First-principles data

Zr3Co2Ga3 (Cmcm) / DFT-r2SCAN / zirconium 4d density of states at the Fermi energy per eV per zirconium atom: 0.67 / cobalt 3d density of states at the Fermi energy per eV per cobalt atom: 0.76 / gallium 4s density of states at the Fermi energy per eV per gallium atom: 0.019 / gallium 4p density of states at the Fermi energy per eV per gallium atom: 0.26
Ti3RhZn2 (P4mm, No. 99) / DFT-r2SCAN / titanium 3d density of states at the Fermi energy per eV per titanium atom: 0.77 / rhodium 4d density of states at the Fermi energy per eV per rhodium atom: 0.62 / zinc 3d density of states at the Fermi energy per eV per zinc atom: 0.013
ScMo2Al (F-43m, No. 216) / DFT-r2SCAN / scandium 3d density of states at the Fermi energy per eV per scandium atom: 0.028 / molybdenum 4d density of states at the Fermi energy per eV per molybdenum atom: 0.059 / aluminum 3p density of states at the Fermi energy per eV per aluminum atom: 0.016
Ba2MgGa3Ge4 (P-4m2, No. 115) / DFT-r2SCAN / barium 5d density of states at the Fermi energy per eV per barium atom: 0.18 / gallium 4s density of states at the Fermi energy per eV per gallium atom: 0.089 / gallium 4p density of states at the Fermi energy per eV per gallium atom: 0.18 / germanium 4s density of states at the Fermi energy per eV per germanium atom: 0.046 / germanium 4p density of states at the Fermi energy per eV per germanium atom: 0.25
TbAl4 (Imma) / DFT-r2SCAN / terbium 5d density of states at the Fermi energy per eV per terbium atom: 0.33 / aluminum 3p density of states at the Fermi energy per eV per aluminum atom: 0.18
TaNbGaC (P-6m2) / DFT-r2SCAN / tantalum 5d density of states at the Fermi energy per eV per tantalum atom: 0.62 / niobium 4d density of states at the Fermi energy per eV per niobium atom: 0.73 / gallium 4s density of states at the Fermi energy per eV per gallium atom: 0.004 / gallium 4p density of states at the Fermi energy per eV per gallium atom: 0.13 / carbon 2p density of states at the Fermi energy per eV per carbon atom: 0.063
YMn2GeN (Cmcm, No. 63) / DFT-r2SCAN / yttrium 4d density of states at the Fermi energy per eV per yttrium atom: 0.28 / manganese 3d density of states at the Fermi energy per eV per manganese atom: 0.58 / germanium 4s density of states at the Fermi energy per eV per germanium atom: 0.029 / germanium 4p density of states at the Fermi energy per eV per germanium atom: 0.23 / nitrogen 2p density of states at the Fermi energy per eV per nitrogen atom: 0.074
CaCu8Sn3 (P3m1, No. 156) / DFT-r2SCAN / calcium 3d density of states at the Fermi energy per eV per calcium atom: 0.29 / copper 3d density of states at the Fermi energy per eV per copper atom: 0.075 / tin 5s density of states at the Fermi energy per eV per tin atom: 0.095 / tin 5p density of states at the Fermi energy per eV per tin atom: 0.38
Fe2CoGaC (C2/m, No. 12) / DFT-r2SCAN / iron 3d density of states at the Fermi energy per eV per iron atom: 0.55 / cobalt 3d density of states at the Fermi energy per eV per cobalt atom: 1.04 / gallium 4s density of states at the Fermi energy per eV per gallium atom: 0.022 / gallium 4p density of states at the Fermi energy per eV per gallium atom: 0.13 / carbon 2p density of states at the Fermi energy per eV per carbon atom: 0.11
Ag2Zn (I4/mmm) / DFT-r2SCAN / silver 4d density of states at the Fermi energy per eV per silver atom: 0.041 / zinc 3d density of states at the Fermi energy per eV per zinc atom: 0.005
Ca3Zn4 (Cmcm, No. 63) / DFT-r2SCAN / calcium 3d density of states at the Fermi energy per eV per calcium atom: 0.65 / zinc 3d density of states at the Fermi energy per eV per zinc atom: 0.007
LaIrC2 (Amm2, No. 38) / DFT-r2SCAN / lanthanum 5d density of states at the Fermi energy per eV per lanthanum atom: 0.17 / lanthanum 4f density of states at the Fermi energy per eV per lanthanum atom: 0.046 / iridium 5d density of states at the Fermi energy per eV per iridium atom: 0.21 / carbon 2p density of states at the Fermi energy per eV per carbon atom: 0.085
Zr3Ru2In (P4/mmm, No. 123) / DFT-r2SCAN / zirconium 4d density of states at the Fermi energy per eV per zirconium atom: 0.52 / ruthenium 4d density of states at the Fermi energy per eV per ruthenium atom: 0.24 / indium 5s density of states at the Fermi energy per eV per indium atom: 0.017 / indium 5p density of states at the Fermi energy per eV per indium atom: 0.21
BaNi2Sb2 (P21/m, No. 11) / DFT-r2SCAN / barium 5d density of states at the Fermi energy per eV per barium atom: 0.45 / nickel 3d density of states at the Fermi energy per eV per nickel atom: 0.80 / antimony 5s density of states at the Fermi energy per eV per antimony atom: 0.054 / antimony 5p density of states at the Fermi energy per eV per antimony atom: 0.45
HfTiInC (P-3m1, No. 164) / DFT-r2SCAN / hafnium 5d density of states at the Fermi energy per eV per hafnium atom: 0.33 / titanium 3d density of states at the Fermi energy per eV per titanium atom: 0.55 / indium 5s density of states at the Fermi energy per eV per indium atom: 0.030 / indium 5p density of states at the Fermi energy per eV per indium atom: 0.10 / carbon 2p density of states at the Fermi energy per eV per carbon atom: 0.024
Cs2CrBr6 (Fm-3m, No. 225) / r²SCAN+U+rVV10 / chromium 3d density of states at the Fermi energy per eV per chromium atom: 0.16 / bromine 4p density of states at the Fermi energy per eV per bromine atom: 1.53
Ti6MnIn2 (P-62m, No. 189) / DFT-r2SCAN / titanium 3d density of states at the Fermi energy per eV per titanium atom: 0.42 / manganese 3d density of states at the Fermi energy per eV per manganese atom: 0.11 / indium 5s density of states at the Fermi energy per eV per indium atom: 0.008 / indium 5p density of states at the Fermi energy per eV per indium atom: 0.088
TaRuAs (P-6m2, No. 187) / DFT-r2SCAN / tantalum 5d density of states at the Fermi energy per eV per tantalum atom: 0.26 / ruthenium 4d density of states at the Fermi energy per eV per ruthenium atom: 0.19 / arsenic 4s density of states at the Fermi energy per eV per arsenic atom: 0.017 / arsenic 4p density of states at the Fermi energy per eV per arsenic atom: 0.093
CaRhBi (Pnma, No. 62) / DFT-r2SCAN / calcium 3d density of states at the Fermi energy per eV per calcium atom: 0.26 / rhodium 4d density of states at the Fermi energy per eV per rhodium atom: 0.63 / bismuth 6s density of states at the Fermi energy per eV per bismuth atom: 0.039 / bismuth 6p density of states at the Fermi energy per eV per bismuth atom: 0.46
VCo3Ni4 (I4/mmm, No. 139) / DFT-r2SCAN / vanadium 3d density of states at the Fermi energy per eV per vanadium atom: 0.92 / cobalt 3d density of states at the Fermi energy per eV per cobalt atom: 0.78 / nickel 3d density of states at the Fermi energy per eV per nickel atom: 0.41
La3Pd3Ag (C2/m, No. 12) / DFT-r2SCAN / lanthanum 5d density of states at the Fermi energy per eV per lanthanum atom: 0.93 / lanthanum 4f density of states at the Fermi energy per eV per lanthanum atom: 0.083 / palladium 4d density of states at the Fermi energy per eV per palladium atom: 0.12 / silver 4d density of states at the Fermi energy per eV per silver atom: 0.038
AgTi3S6 (R-3) / DFT-r2SCAN / silver 4d density of states at the Fermi energy per eV per silver atom: 0.068 / titanium 3d density of states at the Fermi energy per eV per titanium atom: 1.07 / sulfur 3p density of states at the Fermi energy per eV per sulfur atom: 0.11
Y2RhIrGa (Imm2) / DFT-r2SCAN / yttrium 4d density of states at the Fermi energy per eV per yttrium atom: 0.49 / rhodium 4d density of states at the Fermi energy per eV per rhodium atom: 0.35 / iridium 5d density of states at the Fermi energy per eV per iridium atom: 0.34 / gallium 4s density of states at the Fermi energy per eV per gallium atom: 0.045 / gallium 4p density of states at the Fermi energy per eV per gallium atom: 0.51
SrPt2InSn (P21/m, No. 11) / DFT-r2SCAN / strontium 4d density of states at the Fermi energy per eV per strontium atom: 0.34 / platinum 5d density of states at the Fermi energy per eV per platinum atom: 0.24 / indium 5s density of states at the Fermi energy per eV per indium atom: 0.092 / indium 5p density of states at the Fermi energy per eV per indium atom: 0.43 / tin 5s density of states at the Fermi energy per eV per tin atom: 0.055 / tin 5p density of states at the Fermi energy per eV per tin atom: 0.41